DFT results

SnSiO4 (R-3m) by PBE (remark: doubtful) => ΔHf -1.84 eV/atom
Mn2TeO4 (P21/c, #14) by PBE+U => a 7.073 Å, length of lattice vector b 6.687 Å, c 11.39 Å, conventional unit-cell parameter β 126.9 °
Nb2CSi (R-3m, #166) by vdW-DF-cx => theoretical E_gap 0.00 eV
double perovskite Ba2MnWO6 (Fm-3m) by PET-OMat-S (machine-learned potential) => average volume per atom 14.5 Å³/atom